Calculated properties

rutile germanium dioxide, rhodium atom occupying a germanium lattice site, charge 0, spin 1/2, about D2h symmetry, nucleus: Ge with 6 O at 1.88 to 1.91 Å, 3.44 Å from the atom with the most spin, mean of 4 alike by DD-PBE0 on HSE06 geometries => ⁷³Ge NQCC (eQV_zz/h) 15.7 MHz, Voronoi atomic spin population ρ 0.000 electrons